1. amorphous InGaZnO4 (a-InGaZnO4), In atom (bonded to 6 O; 2.98 Å from the defect) at an O vacancy holding two H (charge +2; as one H on metal and a hydroxyl; the missing O was bonded to 1 In, 1 Ga and 1 Zn; nearest metals Zn at 1.9 Å, Ga at 2.0 Å, In at 2.5 Å, Ga at 2.7 Å and Ga at 3.1 Å): r2SCAN (remark: not checked against measurements; a learned potential made the glass; without the cell's charged background, about 0.2 eV higher per unit of positive charge; with the core hole its sign may differ) In 1s binding energy shift in the initial-state approximation, relative to the In mean in the pristine film -0.09 eV, In 1s binding energy shift in the initial-state approximation, relative to the same atom without the defect 0.03 eV